First-principles data

uncovered (0001) face of ruthenium, gain peak (mostly the antisymmetric deformation of CH3 bonded to N) in the infrared difference spectrum (after less before, reacting groups only, field normal to the surface, 20 cm-1 line width) of the step NMe2* → MeN=CH2* + H* (earlier: NMe2 is adsorbed alone), cell area 1.0 nm² by r2SCAN+rVV10 (remark: such values missed their lab check in r2SCAN+rVV10; the product may have lower forms) => harmonic wavenumber 1464 cm-1
amorphous In-Ga-Zn oxide (In:Ga:Zn = 2:1:2), O atom (bonded to 1 In, 1 Ga and 2 Zn at 1.83 to 2.32 Å), defect-free, quenched sample 7 by LAK on r2SCAN geometries (remark: such values missed their lab check; a learned potential made the glass) => oxygen-17 quadrupolar coupling C_Q -3.61 MHz
monoclinic Ga$_2$O$_3$, complex of Ga-site Be and Ga-site Ge ($\mathrm{Be_{Ga}}$–$\mathrm{Ge_{Ga}}$), net charge 0, at the Ga lattice position having 4 O atoms 1.84 to 1.87 Å away by DFT-r2SCAN (remark: such values missed their lab check) => initial-state chemical shift of the oxygen 1s binding energy for one atom 0.9 Å from the centre of the defect, referenced to the perfect lattice 0.20 eV, initial-state chemical shift of the oxygen 1s binding energy for one atom 2.2 Å from the centre of the defect, referenced to the perfect lattice -0.71 eV, initial-state chemical shift of the oxygen 1s binding energy for one atom 2.3 Å from the centre of the defect, referenced to the perfect lattice -0.66 eV, oxygen 1s initial-state core-level shift (CLS) in binding energy with respect to the pristine crystal, for the one atom with the lower value among 2 inequivalent types 2.4 Å from the center of the defect 0.45 eV, initial-state ΔE$_B$(O 1s) w.r.t. perfect crystal (one atom at r = 2.4 Å from defect center, higher-valued of 2 site types at this r) 0.68 eV, initial-state chemical shift of the oxygen 1s binding energy for one atom 3.0 Å from the centre of the defect, referenced to the perfect lattice -0.66 eV
bare RuAl(110), ordered monolayer of the thiol C11H22S (R-SH → RS* + ½ H2, R = undec-10-enyl), 5.32 molecules per nm², 2 per cell by rev-vdW-DF2 (remark: this kind of calculation missed its lab check; r2SCAN+rVV10's magnetism here may be an artefact; such changes were mostly too negative) => coating-induced work function change -1.09 eV
gas-phase ligand transfer Ir(hfacac)(CO)2 + AlCl3 -> IrCl(CO)2 + Al(hfacac)Cl2, hfac: hexafluoroacetylacetonate by ωB97X-D3(BJ) => TS entropy at 298 K and 1 bar relative to separated reactants (singlet pathway, step 1 of 2) -188.6 J/(mol K), ΔZPE‡ relative to separated reactants (singlet path, step 1 of 2) 1.7 kJ/mol
supported 2-atom Ni cluster on hydroxylated m-HfO$_2$($\bar{1}$11) bearing 2.3 terminal and 2.3 bridging OH groups per square nanometre, lowest-energy structure found, unreacted with the surface by rev-vdW-DF2 (remark: the same calculation in r2SCAN+rVV10 missed its lab check; a cluster changed between flat and heaped in this method; the heaped form may be barely stable, or a saddle) => E$_b$/n relative to isolated adatoms (positive = attractive) -0.24 eV, ΔE for detaching one adatom to infinite separation on the surface -0.48 eV, energy per atom above the bulk-metal reference 2.13 eV
aqueous cleavage of the Si-Si bond of SiF-Si at a corner of a ten-atom cage cut from silicon and capped with H, as on a (111) face (a cluster model of silicon) by water (helped by NH3), 3 added explicit waters, c(etchant) = 1 mol/L, along the associative path by r2SCAN-D4/SMD//B3LYP-D4 (remark: this method missed its lab check; the change with temperature is unreliable) => log10 of the Eyring rate constant per bond (s⁻¹) at 80 °C and 1 M etchant 4.7
aqueous cleavage of the Si-H bond of Si-H at a corner of a ten-atom cage cut from silicon and capped with H, as on a (111) face (a cluster model of silicon) by acid hydrolysis with H3O⁺, 1 M etchant, +3 explicit H2O, direct reaction, no adduct formed by r2SCAN-D4/SMD//B3LYP-D4 (remark: this method missed its lab check; probably too high, as the hydronium must stay beside the bond) => Gibbs free energy barrier at 25 °C (largest rise from the reactants or any preceding minimum) 165.0 kJ/mol, log10 of the Eyring rate constant per bond (s⁻¹) at 25 °C and 1 M etchant -16.1
In-Ga-O in the amorphous phase (In:Ga at. ratio 1:1), O atom (bonded to 1 In and 2 Ga at 1.81 to 2.21 Å), quenched structure 8, no defects by r2SCAN with semicore states (remark: such values missed their lab check; a learned potential made the glass) => oxygen-17 quadrupolar coupling C_Q 5.84 MHz
uncovered (111) face of rhodium, Cl atom (bonded to Ga) of intact adsorbed GaCl3, coverage 1.01 × 10¹⁴ cm⁻² by r2SCAN+rVV10 (remark: at best metastable, as a reacted form is lower) => length of the Cl–Ga bond 2.14 Å, height z (z = 0 at the top heavy atom of the adsorbate-free surface) 4.1 Å
uncovered (111) face of iridium, band of the antisymmetric deformation of CH3 bonded to Ir (mixed with the umbrella of CH3 bonded to N; antisymmetric deformation of CH3 bonded to Si; 2 modes per cell) at the reacting site after the step SiMe3* → SiMe2* + Me* (earlier: SiMe3(NMe2) dissociates at its bond to NMe2), cell area 1.0 nm² by r2SCAN+rVV10 (remark: such values missed their lab check in r2SCAN+rVV10; the product may have lower forms) => intensity-weighted band centre (harmonic) 1431 cm-1, ν̃_harm with H replaced by ²H 1041 cm-1
Ga-Zn-O in the amorphous phase (Ga:Zn at. ratio 1:1), O atom (bonded to 3 Ga at 1.85 to 2.04 Å), quenched structure 7, no defects by LAK on r2SCAN geometries (remark: such values missed their lab check; a learned potential made the glass) => oxygen-17 quadrupolar coupling C_Q 3.12 MHz
gas-phase dissociation P(NH2)(OtBu)2⁺ → P(OtBu)2 + NH2⁺ by ωB97M-V//ωB97X-D3(BJ) (remark: not checked against measurements) => 0 K dissociation energy 7.40 eV
pristine (1$\bar{1}$02) facet of α-Al$_2$O$_3$, etch step *OH + *OH → *O + H2O(g) (H2O forming from OH and a neighbouring OH; once the site has reacted with 2 HF), 1.22 nm² surface cell by r2SCAN+rVV10 (remark: charges from the smooth valence density) => Bader charge Q$_B$ (reacting H, TS) 0.68 e
amorphous SiO2 with 4.1 OH per nm², band of the O-H stretch of hydrogen-bonded OH bonded to Si (the 3rd highest in wavenumber of 3 such; one mode per cell) at the reacting site after the step O-H* + SiMe3(NEt2) → O-SiMe2(NEt2)* + CH4, 1.5 nm² cell by r2SCAN+rVV10 (remark: not checked against measurements; one small patch, and a learned potential made the glass; the product may have lower forms) => surface-normal component of the infrared intensity per cell 220 km/mol
Ga-Zn-O in the amorphous phase (Ga:Zn at. ratio 1:2), Zn atom (neighbours O at 1.95, 1.97, 1.97, 2.12 and 2.37 Å; nearest metal Zn at 2.69 Å; 4.79 Å from the defect) at an O vacancy holding one H (charge 0; as H on metal; the missing O was bonded to 1 Ga and 2 Zn; nearest metals Zn at 1.2 Å, Ga at 1.7 Å, Zn at 2.5 Å, Zn at 3.3 Å and Ga at 3.4 Å) by LAK on r2SCAN geometries (remark: not checked against measurements; a learned potential made the glass; it may ionize in a larger cell; the isotropic part lacks core polarization; this form is never the stable one in HSE06) => Fermi contact term a$_{iso}$ for ⁶⁷Zn 17.8 MHz, ⁶⁷Zn hyperfine coupling A$_{xx}$ (smallest-magnitude principal value) 16.7 MHz, ⁶⁷Zn hyperfine principal value (intermediate in magnitude) 17.0 MHz, principal ⁶⁷Zn HFCC (largest in magnitude) 19.8 MHz
In-Zn-O in the amorphous phase (In:Zn at. ratio 1:5), O atom (neighbours Zn at 1.91 Å (which has 4 O), In at 2.08 Å (6 O), In at 2.13 Å (6 O)), pristine, quenched model 5, 1 eV broadening, energies calibrated against the measured ZnO peak by LAK with a full core hole on r2SCAN geometries (remark: not checked against measurements; a learned potential made the glass) => maximum cross-section σ$_{max}$ of the 1st of 3 O K-edge absorption peaks 0.87 Mb, O K-edge XAS peak cross-section (peak 2 of 3) 0.89 Mb, maximum cross-section of the 3rd of 3 peaks in the O K-edge absorption spectrum 0.35 Mb
amorphous Si3N4 with 4.3 F and 4.3 NH per nm², surface N atom (bonded to H and Si, and to W of the adsorbate; level with the adsorbate-free surface's top heavy atom) beside reacted WF6 (split into F5W (on N) and F (on Si)), coverage 0.86 per nm² by r2SCAN+rVV10 (remark: one small patch, and a learned potential made the glass; the surface is metastable, as it has a lower form; other products may be lower) => length of the N–H bond 1.02 Å, length of the N–Si bond 1.75 Å, N–W bond length to the adsorbate 1.94 Å
wurtzite OZn, Zn-site Mo ($\mathrm{Mo_{Zn}}$), charge +2, spin 1, about C3v symmetry, nucleus: O with 1 Mo at 1.91 Å and 3 Zn at 2.05 to 2.13 Å, 1.91 Å from the atom with the most spin, mean of 3 alike by DFT-HSE06 => ¹⁷O principal hyperfine coupling constant (smallest in magnitude) 4.86 MHz, ¹⁷O A-tensor eigenvalue of intermediate magnitude 6.70 MHz, ¹⁷O principal hyperfine coupling constant (largest in magnitude) -10.6 MHz, core correction A$_{1c}$ to the ¹⁷O Fermi-contact hyperfine coupling 2.00 MHz
clean NiSi(010) surface (indexed in Pnma with b as the shortest axis), Ti atom (bonded to 4 I, and to 3 Si and 4 Ni of the surface) of intact adsorbed TiI4, coverage 0.89 × 10¹⁴ cm⁻² by RPBE ΔSCF on r2SCAN+rVV10 geometries (remark: not checked against measurements; the thin slab distorts; the surface is metastable, as it has a lower form; partly dissociated, with a bond stretched by over 18%; at best metastable, as a reacted form is lower; less sure for a transition metal in a compound) => core-level Ti 2p3/2 binding-energy shift (relative to Ti bonded to 4 I in gaseous titanium tetraiodide, after adding the adsorbate-free surface's work function) -3.78 eV
TiN/o-HfO$_2$/TiN stack in short circuit ((001)-oriented Pca2_1 film, Ti-terminated (111) electrodes), 8 cation planes thick, rock-salt TiN strained to fit the film, abrupt single-domain model, polarization counted from cubic fluorite, with 1 O removed for each outermost cation at its top interface, polarized toward the top interface by HSE06 band edges on the r2SCAN+rVV10 line-up (remark: this method missed its lab check; electrons in the film probably pin an interface's barrier) => conduction-band offset from the electrode Fermi level (P away from the interface) 1.47 eV, Schottky barrier for electrons Φ$_{Bn}$ (P toward the contact) 0.73 eV, p-type Schottky barrier with polarisation pointing away from the interface 4.63 eV, hole SBH at the interface on the head side of the polarization vector 5.36 eV
Ge(100)-(2×1) with two H atoms per dimer, one at each end, Sn atom (in C6H18N3Sn; bonded to 3 N, and to Ge of the surface) of the adsorbed product of the step Ge-H* + Sn(NMe2)4 → Ge-Sn(NMe2)3* + HNMe2, coverage 0.78 × 10¹⁴ cm⁻² by PBEsol ΔSCF on r2SCAN+rVV10 geometries (remark: its lab check passed, but had no case like this; its calibration, in a metal, may not carry over; the product may have lower forms) => Sn 3d5/2 BE (vs. E$_{vac}$ of the adsorbate-free surface, one-point calibration to experiment) 489.97 eV
Al$_3$Pd$_2$ (P$\bar{3}$m1), D5₁₃ lattice, pulled along [10$\bar{1}$0], other five stress components held at zero by DFT-PBEsol (remark: the same calculation in r2SCAN missed its lab check) => ideal tensile strength σ$_{ideal}$ at the first Cauchy stress maximum 14.5 GPa
atomic Cl adsorbed on Al-terminated D023-ZrAl3(110) by RPBE//rev-vdW-DF2 (remark: the same calculation in rev-vdW-DF2 missed its lab check) => adsorption energy E$_{ads}$ (negative = bound) -3.73 eV, formation energy referenced to gas-phase HCl and H$_2$ -1.52 eV
4H-CSi, complex of a C-on-Si antisite and C-site Cl ($\mathrm{C_{Si}}$–$\mathrm{Cl_{C}}$), 4H polytype, charge +2, spin 1/2, on the hexagonal site of Si and the quasi-cubic site of C, about Cs symmetry, nucleus: Cl with 3 Si at 2.22 to 2.27 Å and 1 C at 2.53 Å, part of the defect, 2.53 Å from the atom with the most spin by DFT-HSE06 (remark: the isotropic part lacks core polarization; in a test radical the isotropic part was over 25% off the all-electron value) => chlorine-35 hyperfine interaction principal value closest to zero 56.0 MHz, chlorine-35 hyperfine interaction principal value of second-largest magnitude 56.1 MHz, largest-magnitude principal value of the ³⁵Cl hyperfine tensor 60.3 MHz
Si(100)-(2×1) with two F atoms per dimer, one at each end, N atom (bonded to 3 Si of the surface) of reacted NF3 (split into N (on Si) and 3 × F (on Si)), coverage 0.85 × 10¹⁴ cm⁻² by HSE06 ΔSCF on r2SCAN+rVV10 geometries (remark: other products may be lower) => N 1s BE (vs. E$_{vac}$ of the adsorbate-free surface, one-point calibration to experiment) 404.15 eV
perovskite CaTiO3 with 2 Bi for Ca and 1 Ca vacancy in 8 formula units, lowest arrangement found, stress-free, space group Pm, pseudocubic axes a ≤ b ≤ c by DFT-PBEsol (remark: the same calculation in PBEsol on the r2SCAN+rVV10 structure missed its lab check) => optical dielectric constant along the a axis 6.72, high-frequency relative permittivity ε$_∞$ in the b direction 6.51, optical permittivity ε$_∞$ along c 6.65
pre-reactive complex in the gas-phase reaction of ZrCl$_4$ with CH$_3$C(O)OH forming Zr(CH$_3$C(O)O)Cl$_3$ and HCl, spin-zero state by r2SCAN-D4//ωB97X-D3(BJ) (remark: not checked against measurements) => enthalpy relative to the separated reactants at 298 K -85.2 kJ/mol
reaction ScCp3(g) + 1/2 Si2Cl6(g) + 3 H2(g) → ScSi(s) + 3 CpH(g) + 3 HCl(g) by CCSD(T) with measured sublimation enthalpies and rev-vdW-DF2's formation energy of the solid => reaction enthalpy ΔH at T = 298 K 3.94 eV
MoP (P-6m2), Pd migration by the vacancy mechanism, on P's site, paired with a vacancy of P by DFT-r2SCAN (remark: this method missed its lab check) => activation energy for diffusion with a frozen-in vacancy concentration 1.68 eV
SiH$_2$I$_2$ adsorbed on the Si-terminated (111) face of C54-type TiSi$_2$ after preadsorption of 10.3 Cl atoms per nm², surface cell area 1.36 nm² by r2SCAN+rVV10//rev-vdW-DF2 (remark: the same calculation in rev-vdW-DF2 missed its lab check on clean surfaces; the surface itself rearranges; the layer rearranges into a lower form than its reference; the layer has a lower arrangement that the search missed; may include a further rebuilding of the surface) => adsorption energy E$_{ads}$ (negative = bound) -0.52 eV
V_O–2H complex near the interface of a-Al$_2$O$_3$ on a-SiO$_2$, distance from interface 1 into the amorphous SiO$_2$: 1.7 Å by TASK (remark: one site in one model; a metastable level in HSE06; the same calculation in HSE06 missed its lab check) => thermodynamic charge-state transition energy (+2/+1) measured from the valence band top of amorphous Al$_2$O$_3$ 5.42 eV, thermodynamic charge-state transition energy (+1/0) measured from the valence band top of amorphous Al$_2$O$_3$ 1.04 eV